## 2-atom Pt nucleus on H-terminated Si(111) (1 H per top Si), most stable structure found, including reactions with the surface
PBEsol results
remark: the same calculation in r2SCAN+rVV10 missed its lab check; it reacts with the surface, and a lower structure may well be missing
island binding energy per atom with respect to well-separated adatoms (> 0 if bound): 0.29 eV
energy per atom relative to the bulk metal: 0.87 eV